Simulation summary

HSE06 hybrid DFT predicts that the (101̄0) surface plane of KNaRbSb (space group P3̄m1, No. 164) (t_film = 14.6 Å) (remark: doubtful: the gap is so narrow that the bands may be crossed or inverted) has a computed band gap E_g of 0.1 eV.
r2SCAN meta-GGA gives a 2D sheet of CoFeTe₄ (space group P2/m, No. 10) (layer number N = 1) a computed band gap E_g of 0.0 eV.
HSE06 hybrid DFT gives the (110) surface of YLuS3 (space group Cmcm) (7.1 Å film) a computed band gap E_g of 2.4 eV.
DFT-LDA predicts that AlNi₂Ru₄Si₃Ti₂ (space group I4mm, No. 107) has a computed band gap E_g of 0.0 eV.
r2SCAN meta-GGA gives the (010) surface plane of AsCdSbSn (space group Cc, No. 9) (t_film = 13.4 Å) a computed band gap E_g of 0.6 eV.
HSE06 hybrid DFT gives Y3Cu2Au (space group P4/mmm) a computed band gap E_g of 0.0 eV.
GGA-PBEsol gives the (010) surface plane of AlCoLa (space group C2/m, No. 12) (t_film = 8.9 Å) a computed band gap E_g of 0.0 eV.
HSE06 hybrid DFT predicts that GaPdY₂ (space group Fm3̄m, No. 225) has a computed band gap E_g of 0.0 eV.
HSE06 hybrid DFT predicts that a film with its surfaces parallel to the (110) planes of FeMn₄Ni₄Pt (≈9-Å-thick layer, indices in the ordered crystal's lattice basis) has a computed band gap E_g of 0.0 eV.
HSE06 hybrid DFT predicts that the (110) surface of CaMg2Y3 (space group P4/mmm) (5.3 Å film) has a computed band gap E_g of 0.0 eV.
GGA-PBEsol gives a film with its surfaces parallel to the (100) planes of Sb₃Sc₂Y (~8 Å thick ({110} of the parent cubic lattice), outermost Y replaced by Er) a computed band gap E_g of 0.0 eV.
AM05 gives a film with its surfaces parallel to the (100) planes of FeNi₈Pt₂ (thickness: approx. 12 Å, indexing: ordered cell, substitution: Co for outermost Pt) a computed band gap E_g of 0.0 eV.